Q: What does rev-vdW-DF2 give for Mn2P2S3Te3 (#8)?
A: The unit-cell parameter a is 6.399 Å, the cell parameter along the b axis is 11.07 Å, the c-axis lattice parameter is 7.009 Å, the density is 4.565 g/cm^3, the ⟨dNN⟩ is 2.324 Å and the conventional-cell β is 107.5 deg.

Task: estimate the DFT-PBEsol result for the (110) Cs3BrI2 surface (#123) (9.4 Å thick).
Answer: ⟨dNN⟩ 3.739 Å, film thickness (nucleus to nucleus) 6.417 Å and min. internuclear distance 3.603 Å

Task: estimate the DFT-PBE result for Zn4SnGeSi2N8 (#1) (remark: doubtful).
Answer: E_f -0.4 eV atom⁻¹

Q: What does DFT (LDA) give for neutral fluorine at an interstitial site in gallium scandium nitride Ga2ScN3 (#186) (48-atom supercell, referenced to the pure elements) (remark: doubtful: it includes the strain energy of another functional's geometry)?
A: The E_form is -1.8 eV.